Computed values

1. Si2SnGe (space group P-4m2), 2 + 2 superlattice: r2SCAN elastic Debye temperature 393.2 K
2. Al3Co4Ga3Pt2 (space group Pmmm), superlattice with 1/1 periodicity: PBEsol elastic Debye temperature 420.9 K
3. Al2Co2GeSi (space group P4mm), superlattice with 1/1 periodicity: PET-OMat-S (machine-learned potential) elastic Debye temperature 491.1 K
4. Mg2ZrTiO6 (space group R3), 1 + 1 superlattice: rigid-ion Morse (force field) elastic Debye temperature 716.6 K
5. Nb2Ta2AlGa (space group P-6m2), 1 + 1 superlattice: SevenNet-0 (machine-learned potential) elastic Debye temperature 201.5 K
6. Zr2Ge (space group I4/mcm): PBEsol elastic Debye temperature 431.2 K
7. CoInSn (space group P4/nbm), 2 + 2 superlattice: r2SCAN elastic Debye temperature 309.9 K
8. CoFePt2 (space group Pmm2): PET-OMat-S (machine-learned potential) elastic Debye temperature 357.2 K